DFT results

* hexagonal SrLiP (space group P63/mmc, hexagonal): MACE-MPA-0 (machine-learned potential) elastic constant C44 31.31 GPa, Poisson's ratio (Hill average) 0.216, longitudinal speed of sound in a polycrystal 5.356 km/s, transverse speed of sound in a polycrystal 3.223 km/s, elastic Debye temperature 376.6 K